DFT results

monoclinic Cs₂RbBi₂NbV₂O₁₂ [C2/c, monoclinic], (010) slab; PBEsol (remark: perhaps lowered by a distortion); surface energy 0.5 J m-2
NaTlS [Pnma], (100) surface; PBEsol; surface energy 0.3 J m-2
cubic Cr₅O₁₂ [P2₁3, cubic]; r2SCAN+U; calculated smallest valence-to-conduction band separation at the same k-point 1.80 eV
triclinic Sr₂Sn₂V₄WMoO₂₂ [P1, triclinic]; r²SCAN; volume per atom 15 A^3/atom
RbAg2 [P6/mmm]; r2SCAN+rVV10; width of the transparency window above the lowest plasmon 0.00 eV; width of the hyperbolic energy window 0.52 eV; CIELAB chroma C*ab 6; color coordinate L* 74; a* (redness/greenness) -2; b* -6
orthorhombic Cs₂RbHf₃Ge₃SbO₁₆ [Cmc2₁, orthorhombic]; r2SCANh; magnetic moment per atom 0.0 Bohr magnetons per atom
ZnTe [F-43m], temperature: 300, grain: 50; r2SCAN+rVV10; lattice contribution to the c-axis thermal conductivity at room temperature from Boltzmann transport theory at the r2SCAN level 20.49 W/(m K); κ_lat of a polycrystal with 50 nm grains normalised to the single-crystal value (vdW-corrected r2SCAN, T = 300 K) 25 %; vs experimental value: thermal conductivity = 18 W/(m K) (cubic, 300 K)
orthorhombic AuGaTe₂ [Ibam, orthorhombic]; r²SCAN; volume per atom 31 A^3/atom
cubic LiTi₃Pd₂O [Fd-3m, cubic]; r²SCAN; volume per atom 13 A^3/atom
orthorhombic SnGeS₂ [Pmc2₁, orthorhombic]; HSE06; calculated band-gap energy 1.3 eV
monoclinic BeB₁₀C₄ [C2, monoclinic]; r2SCAN+rVV10; volume per atom 7 A^3/atom
trigonal InSCl [P3m1, trigonal]; r2SCAN+rVV10; magnetic moment per atom 0.0 Bohr magnetons per atom